Calculated properties

Formula; System; Functional; Remark; H-Cl distance at the transition state (a bond that the reaction forms) [Å]; Al-O distance at the transition state (a bond that the reaction forms) [Å]; O-H distance at the transition state (a bond that the reaction breaks) [Å]; Al-Cl distance at the transition state (a bond that the reaction breaks) [Å]; Lower bound on the transition state's imaginary frequency [cm-1]; Zero-point correction to the transition-state energy (relative to the separated reactants) [eV]
a-SiO2 (4.1 OH/nm²); reaction O-H* + AlCl3 → O-AlCl2* + HCl, surface cell area 1.45 nm²; r2SCAN+rVV10; "one patch of a glass that a learned potential made; the slab has a lower form"; 1.43; 1.78; 1.37; 2.49; 102; -0.07